{"formula": "ordered GeSe0.75S0.25", "sg": "P-1", "case": "Be(Ge), at the 2i position of the ordered alloy, a site surrounded by 1 S and 2 Se atoms at 2.53 Å on average", "xc": "DD-RSH-CAM", "minimum Be–S interatomic distance in charge state 0 [angstrom]": 2.02, "Δr(Be) from the lattice site, q = 0 [angstrom]": 0.99}